First-principles data

crystal & space group & system & observed & functional & result \\
\hline
InGa2N3 & P3m1 & - & - & PBEsol & density 6.454 g/cm^3; average distance from each atom to its closest neighbor 1.968 Å; lattice parameter along the a axis 3.290 Å; lattice parameter c 8.130 Å; mean distance d$_{avg}$ of the 4 nearest atoms from the N site 2.023 Å \\
Hg$_{2}$PF & R3m & at 4.5 GPa & - & PBEsol & density 10.58 g/cm^3; average distance from each atom to its closest neighbor 2.472 Å; shortest P–X distance (X in the first shell) 2.448 Å; maximum first-shell P–neighbour separation r$_{max}$ 2.509 Å; volume change -23.40 % \\
tungsten mononitride & P6$_{3}$/mmc & - & WN (hexagonal, P-6m2): density = 15940 kg/m³, or 15.94 g/cm³ & PBEsol & density 16.55 g/cm^3; average distance from each atom to its closest neighbor 2.173 Å; lattice parameter along the a axis 2.823 Å; lattice parameter c 5.751 Å; mean distance d$_{avg}$ of the 6 nearest atoms from the W site 2.173 Å \\
Ag2ClBr & P4/mmm & - & - & PBE & density 6.339 g/cm^3; average distance from each atom to its closest neighbor 3.026 Å; lattice parameter along the a axis 3.518 Å; lattice parameter c 7.007 Å; mean distance d$_{avg}$ of the 14 nearest atoms from the Ag site 3.245 Å \\
CoRu$_{3}$Si$_{8}$ & R-3m & - & - & PBE & density 5.590 g/cm^3; average distance from each atom to its closest neighbor 2.393 Å; lattice parameter along the a axis 3.770 Å; lattice parameter c 42.50 Å; mean distance d$_{avg}$ of the 8 nearest atoms from the Ru site 2.477 Å \\
GeSnSTe & P4/mmm & - & - & r²SCAN & density 5.519 g/cm^3; average distance from each atom to its closest neighbor 2.925 Å; lattice parameter along the a axis 4.249 Å; lattice parameter c 5.849 Å; mean distance d$_{avg}$ of the 6 nearest atoms from the Ge site 2.978 Å \\
Ta$_{3}$MoO$_{6}$ & R3 & - & - & r²SCAN & density 10.78 g/cm^3; average distance from each atom to its closest neighbor 2.093 Å; lattice parameter along the a axis 4.851 Å; lattice parameter c 16.67 Å; mean distance d$_{avg}$ of the 6 nearest atoms from the Ta site 2.117 Å \\
Hf$_{3}$GeO$_{8}$ & Immm & - & - & PBEsol & density 8.764 g/cm^3; average distance from each atom to its closest neighbor 1.974 Å; lattice parameter along the a axis 6.263 Å; cell length b 6.674 Å; lattice parameter c 6.674 Å; mean distance d$_{avg}$ of the 6 nearest atoms from the Ge site 1.937 Å \\
ordered In$_{0.5}$Ga$_{0.5}$As & P3m1 & - & - & PBE & density 5.195 g/cm^3; average distance from each atom to its closest neighbor 2.553 Å; lattice parameter along the a axis 4.210 Å; lattice parameter c 20.89 Å; mean distance d$_{avg}$ of the 4 nearest atoms from the As site 2.591 Å \\
NaLiNb$_{2}$S$_{6}$ & R3 & - & - & PBE & density 3.231 g/cm^3; average distance from each atom to its closest neighbor 2.379 Å; lattice parameter along the a axis 6.528 Å; lattice parameter c 17.05 Å; first-shell ⟨d⟩ at the S site 2.306 Å \\
TiV$_{2}$MoN$_{4}$ & P-3m1 & P-3m1 order with 18% unlike pairs & - & PBEsol & density 6.979 g/cm^3; average distance from each atom to its closest neighbor 2.070 Å \\
In$_{2}$AlN$_{3}$ & P3m1 & - & - & PBE & density 5.821 g/cm^3; average distance from each atom to its closest neighbor 2.034 Å; lattice parameter along the a axis 3.411 Å; lattice parameter c 16.91 Å; mean distance d$_{avg}$ of the 4 nearest atoms from the N site 2.100 Å \\